At the DFT (PBEsol) level, LaNi3Si (P4mm) shows an elastic stiffness c33 of 195.6 GPa, an elastic stiffness c44 of 63.84 GPa, a direction-averaged Drude plasma frequency of 3.615 eV, an ω_p (basal plane) of 3.475 eV, an ω_p ∥ c of 3.879 eV and a product of resistivity and electron mean free path, averaged over directions of 12.62 10⁻¹⁶ Ω m². According to DFT (PBEsol), NaRbK2OI2 (I4mm) has an elastic stiffness c33 of 27.88 GPa, an elastic stiffness c44 of 3.38 GPa, a ν (Hill average) of 0.306, a longitudinal wave speed c_L in a polycrystal of 2.724 km s⁻¹, a shear sound speed (polycrystalline) of 1.441 km s⁻¹ and a Debye temperature derived from elastic moduli of 148.8 K. At the DFT (PBEsol) level, CaMg2P2O8 (P-3) shows an elastic stiffness c33 of 127.4 GPa, an elastic stiffness c44 of 26.76 GPa, a ν (Hill average) of 0.344, a longitudinal wave speed c_L in a polycrystal of 6.976 km s⁻¹, a shear sound speed (polycrystalline) of 3.406 km s⁻¹ and a Debye temperature derived from elastic moduli of 479.6 K. At the DFT (PBEsol) level, Na2SiTeO6 (R3) shows an elastic stiffness c33 of 115.0 GPa, an elastic stiffness c44 of 27.86 GPa, a ν (Hill average) of 0.272, a longitudinal wave speed c_L in a polycrystal of 6.110 km s⁻¹, a shear sound speed (polycrystalline) of 3.421 km s⁻¹ and a Debye temperature derived from elastic moduli of 501.7 K. According to DFT (PBEsol), Na2AgInSe2 (P-6m2) has an elastic stiffness c33 of 29.70 GPa, an elastic stiffness c44 of 13.00 GPa, a ν (Hill average) of 0.389, a longitudinal wave speed c_L in a polycrystal of 2.950 km s⁻¹, a shear sound speed (polycrystalline) of 1.257 km s⁻¹ and a Debye temperature derived from elastic moduli of 149.3 K. At the DFT (PBEsol) level, LaCuAgGe2 (I-4m2) shows an elastic stiffness c33 of 159.5 GPa, an elastic stiffness c44 of 63.49 GPa, a direction-averaged Drude plasma frequency of 4.540 eV, an ω_p (basal plane) of 4.538 eV, an ω_p ∥ c of 4.543 eV and a product of resistivity and electron mean free path, averaged over directions of 18.07 10⁻¹⁶ Ω m². At the DFT (PBEsol) level, TaNiGe (P-62m) shows an elastic stiffness c33 of 305.8 GPa, an elastic stiffness c44 of 131.7 GPa, a ν (Hill average) of 0.300, a longitudinal wave speed c_L in a polycrystal of 5.283 km s⁻¹, a shear sound speed (polycrystalline) of 2.823 km s⁻¹ and a Debye temperature derived from elastic moduli of 390.5 K. At the DFT (PBEsol) level, TiPt2Ga (P63/mmc) shows an elastic stiffness c33 of 336.8 GPa, an elastic stiffness c44 of 34.39 GPa, a ν (Hill average) of 0.367, a longitudinal wave speed c_L in a polycrystal of 4.584 km s⁻¹, a shear sound speed (polycrystalline) of 2.100 km s⁻¹ and a Debye temperature derived from elastic moduli of 280.9 K. At the DFT (PBEsol) level, Ti3IrCuIn3 (P-6) shows an elastic stiffness c33 of 191.8 GPa, an elastic stiffness c44 of 80.51 GPa, a ν (Hill average) of 0.272, a longitudinal wave speed c_L in a polycrystal of 4.874 km s⁻¹, a shear sound speed (polycrystalline) of 2.729 km s⁻¹ and a Debye temperature derived from elastic moduli of 350.5 K. At the DFT-LDA level, Li3SbS3Te (R3m) shows an elastic stiffness c33 of 10.40 GPa, an elastic stiffness c44 of 6.97 GPa, a ν (Hill average) of 0.294, a longitudinal wave speed c_L in a polycrystal of 2.279 km s⁻¹, a shear sound speed (polycrystalline) of 1.230 km s⁻¹ and a Debye temperature derived from elastic moduli of 135.5 K. At the DFT (PBEsol) level, SrLaPt2Sb2 (P-3m1) shows an elastic stiffness c33 of 75.64 GPa, an elastic stiffness c44 of 30.37 GPa, a ν (Hill average) of 0.341, a longitudinal wave speed c_L in a polycrystal of 3.517 km s⁻¹, a shear sound speed (polycrystalline) of 1.730 km s⁻¹ and a Debye temperature derived from elastic moduli of 196.2 K. At the DFT (PBEsol) level, RePd8 (I4/mmm) shows an elastic stiffness c33 of 298.2 GPa, an elastic stiffness c44 of 112.9 GPa, a ν (Hill average) of 0.337, a longitudinal wave speed c_L in a polycrystal of 5.020 km s⁻¹, a shear sound speed (polycrystalline) of 2.489 km s⁻¹ and a Debye temperature derived from elastic moduli of 341.3 K. At the DFT (PBEsol) level, MgYLu2O (P4/mmm) shows an elastic stiffness c33 of 149.9 GPa, an elastic stiffness c44 of 55.65 GPa, a direction-averaged Drude plasma frequency of 3.159 eV, an ω_p (basal plane) of 3.124 eV, an ω_p ∥ c of 3.229 eV and a product of resistivity and electron mean free path, averaged over directions of 21.02 10⁻¹⁶ Ω m². According to DFT (PBEsol), MgLaIr2Ge2 (P-3m1) has an elastic stiffness c33 of 165.9 GPa, an elastic stiffness c44 of 61.21 GPa, a direction-averaged Drude plasma frequency of 4.607 eV, an ω_p (basal plane) of 4.830 eV, an ω_p ∥ c of 4.125 eV and a product of resistivity and electron mean free path, averaged over directions of 12.76 10⁻¹⁶ Ω m². According to DFT (PBEsol), HfTa2V3C6 (P4mm) has an elastic stiffness c33 of 659.5 GPa, an elastic stiffness c44 of 175.3 GPa, a ν (Hill average) of 0.219, a longitudinal wave speed c_L in a polycrystal of 7.489 km s⁻¹, a shear sound speed (polycrystalline) of 4.494 km s⁻¹ and a Debye temperature derived from elastic moduli of 683.0 K. According to DFT-LDA, Zn5S4Te (I-4) has an elastic stiffness c33 of 107.2 GPa, an elastic stiffness c44 of 47.40 GPa, a ν (Hill average) of 0.308, a longitudinal wave speed c_L in a polycrystal of 5.104 km s⁻¹, a shear sound speed (polycrystalline) of 2.689 km s⁻¹ and a Debye temperature derived from elastic moduli of 328.7 K. At the DFT (r2SCAN) level, PbAg2Se2 (P-3m1) shows an elastic stiffness c33 of 83.81 GPa, an elastic stiffness c44 of 20.62 GPa, a ν (Hill average) of 0.356, a longitudinal wave speed c_L in a polycrystal of 3.231 km s⁻¹, a shear sound speed (polycrystalline) of 1.528 km s⁻¹ and a Debye temperature derived from elastic moduli of 175.9 K. According to DFT (PBEsol), Mg6Ir2Au (P-3m1) has an elastic stiffness c33 of 165.8 GPa, an elastic stiffness c44 of 12.45 GPa, a ν (Hill average) of 0.390, a longitudinal wave speed c_L in a polycrystal of 3.788 km s⁻¹, a shear sound speed (polycrystalline) of 1.606 km s⁻¹ and a Debye temperature derived from elastic moduli of 211.1 K. According to hybrid DFT (HSE06), HfTiSi (I4/mmm) has an elastic stiffness c33 of 314.2 GPa, an elastic stiffness c44 of 105.8 GPa and a ν (Hill average) of 0.338. According to DFT (PBEsol), Mo4Al (I4/m) has an elastic stiffness c33 of 390.7 GPa, an elastic stiffness c44 of 125.1 GPa, a direction-averaged Drude plasma frequency of 4.082 eV, an ω_p (basal plane) of 3.919 eV, an ω_p ∥ c of 4.388 eV and a product of resistivity and electron mean free path, averaged over directions of 13.07 10⁻¹⁶ Ω m². According to SOGGA11, KRbNa2S2 (P4mm) has an elastic stiffness c33 of 22.61 GPa, an elastic stiffness c44 of 6.09 GPa, a ν (Hill average) of 0.285, a longitudinal wave speed c_L in a polycrystal of 3.521 km s⁻¹, a shear sound speed (polycrystalline) of 1.929 km s⁻¹ and a Debye temperature derived from elastic moduli of 203.1 K. At the DFT (PBEsol) level, strontium hexafluoroplumbate (SrPbF6) (R-3) shows an elastic stiffness c33 of 112.9 GPa, an elastic stiffness c44 of 9.99 GPa, a ν (Hill average) of 0.332, a longitudinal wave speed c_L in a polycrystal of 3.261 km s⁻¹, a shear sound speed (polycrystalline) of 1.634 km s⁻¹ and a Debye temperature derived from elastic moduli of 228.7 K. At the DFT (PBEsol) level, Rh2NiIn4 (I4/mmm) shows an elastic stiffness c33 of 184.7 GPa, an elastic stiffness c44 of 69.56 GPa, a ν (Hill average) of 0.343, a longitudinal wave speed c_L in a polycrystal of 4.523 km s⁻¹, a shear sound speed (polycrystalline) of 2.213 km s⁻¹ and a Debye temperature derived from elastic moduli of 283.5 K. At the optB88-vdW level, Cs2AgRhCl6 (P-3m1) shows an elastic stiffness c33 of 28.66 GPa, an elastic stiffness c44 of 2.25 GPa, a ν (Hill average) of 0.320, a longitudinal wave speed c_L in a polycrystal of 2.425 km s⁻¹, a shear sound speed (polycrystalline) of 1.248 km s⁻¹ and a Debye temperature derived from elastic moduli of 136.5 K.